{"compound": "ordered Ga₀.₂₅Al₀.₇₅As", "space_group": "I4̄2m, #121", "system": "neutral aluminum-site vacancy (V_{Al}) (site 2 of 2), 32-atom supercell, referenced to the pure elements", "method": "TM", "remark": "doubtful: it includes the strain energy of another functional's geometry", "energy of formation [eV]": 3.78}
{"compound": "ScMnAsO", "space_group": "P4/nmm, #129", "system": "neutral manganese-site vacancy (V_{Mn}), 32-atom supercell, referenced to the pure elements", "method": "DFT-LDA", "remark": "doubtful: it includes the strain energy of another functional's geometry", "energy of formation [eV]": 0.95}
{"compound": "Mn (manganese metal)", "space_group": "Cmcm, #63", "system": "neutral hydrogen at an interstitial site (Hᵢ), 24-atom supercell, referenced to the pure elements", "method": "DFT (r2SCAN)", "energy of formation [eV]": -0.12}
{"compound": "HfRuRhIn", "space_group": "F4̄3m, #216", "system": "neutral hafnium-site vacancy (V_{Hf}), 32-atom supercell, referenced to the pure elements", "method": "DFT-LDA", "remark": "doubtful: it includes the strain energy of another functional's geometry", "energy of formation [eV]": 5.37}
{"compound": "AgRhSnS₄", "space_group": "Imma, #74", "system": "neutral rhodium-site vacancy (V_{Rh}), 28-atom supercell, referenced to the pure elements", "method": "PET-OMAD-S (machine-learned potential)", "energy of formation [eV]": 4.22}
{"compound": "La₂Rh₄ZnGa₃", "space_group": "P4̄m2, #115", "system": "neutral rhodium-site vacancy (V_{Rh}) (site 2 of 3), 30-atom supercell, referenced to the pure elements", "method": "SevenNet-l3i5 (machine-learned potential)", "energy of formation [eV]": 1.24}
{"compound": "TaSiTe", "space_group": "P4/nmm, #129", "system": "neutral antisite silicon on the tantalum sublattice (Si_{Ta}), 24-atom supercell, referenced to the pure elements", "method": "SG4", "remark": "doubtful: it includes the strain energy of another functional's geometry", "energy of formation [eV]": 2.61}
{"compound": "CdAl₂SnO₆", "space_group": "R3, #146", "system": "neutral antisite cadmium on the aluminum sublattice (Cd_{Al}) (site 1 of 2), 40-atom supercell, referenced to the pure elements", "method": "hybrid DFT (HSE06)", "remark": "doubtful: it includes the strain energy of another functional's geometry", "energy of formation [eV]": 8.62}